With r2SCAN meta-GGA, we obtain for the (10-10) surface of Ir5Co [P-62m] (12.1 Å film) (remark: not the ground state) a DOS near EF (about ±0.2 eV) of 1.116 states/eV per atom, a spin polarisation in the vicinity of the Fermi level of -5.18 % and a largest single-site spin moment (m_max) of 1.997 μB. With r2SCAN meta-GGA, we obtain for the (110) Zn2OS surface [I-42d] (d_slab = 7.0 Å) an ionization potential of 6.19 eV. Calculations on cesium at the rubidium position (Cs_Rb) (next to 1 S and 5 Se) in ordered RbSbS0.5Se1.5 [P1] (on 1 of 8 sublattice sites) with HSE06 hybrid DFT yield a unit cell dimension a of 6.916 angstrom, a b-axis lattice constant of 7.046 angstrom, a c-axis length of 7.153 angstrom, an average of the 6 shortest interatomic distances from the doping site of 3.621 angstrom and a relative change in volume per atom of 1.613 %. Calculations on a neutral missing rubidium atom (v_Rb) in RbK2I3 [P-3m1] (vs. pure elements, 24 atoms/cell) with PET-OMat-S (machine-learned potential) yield a defect formation energy of 3.20 eV. Calculations on zinc cyanamide [R-3m] with DFT (PBEsol) yield an electron effective mass m* of 0.69 m_e. Calculations on NbSn2PtTe8 [P2/m] with SCAN yield a DOS near EF (about ±0.4 eV) of 0.522 states/eV per atom. Calculations on the (110) WRu2Al surface [Fm-3m] (d_slab = 6.4 Å) with BLYP yield a vacuum work function of 4.14 eV. With HISS, we obtain for an ultrathin sheet of chromium disulfide [R3m] (layer count 2) an electron effective mass m* of 0.50 m_e. With DFT (PBEsol), we obtain for the (11-20) surface of RbScGeCl6 [P312] (6.7 Å film) an electron affinity (EA) of 3.55 eV. With r2SCAN+D3(BJ)-ATM, we obtain for the (110) surface of Mg5Pd4Sn [P4/mmm] (6.6 Å film) (remark: doubtful: it includes the strain energy of another functional's geometry) a surface energy σ of 1.26 J/m^2. Calculations on cobalt at the palladium position (Co_Pd) (next to 4 Mo and 8 Pd) in MgMoPd6 [P4/mmm] (on 1 of 24 sublattice sites) with DFT (PBEsol) yield a DOS near EF (about ±0.4 eV) of 0.633 states/eV per atom. With r2SCAN meta-GGA, we obtain for fluorine at the oxygen position (F_O) in Ti3Cu3O [Fd-3m] (on 1 of 4 sublattice sites) (remark: doubtful: the average over energy may be far from the value at the Fermi level itself, and can even change the other way) a DOS near EF (about ±0.4 eV) of 0.915 states/eV per atom. Calculations on Mg7YZn5 [Cm] with r2SCAN+rVV10 yield a DOS near EF (about ±0.4 eV) of 0.296 states/eV per atom. Calculations on cadmium at the gold position (Cd_Au) (5-fold site) in Ba2Au3CuAs4 [C222] (on 1 of 9 sublattice sites) with PET-OMAD-S (machine-learned potential) yield an energy of substitution of 0.25 eV. With DFT (PBEsol), we obtain for tantalum at the thorium position (Ta_Th) in ThPbI5Br [Cc] (on 1 of 4 sublattice sites) a total magnetic moment per cell of 1 μB and a largest single-site spin moment (m_max) of 0.514 μB. Calculations on 1T-HfTe2 [P-3m1] with HSE06+D3(BJ) yield a DOS near EF (about ±0.4 eV) of 0.136 states/eV per atom.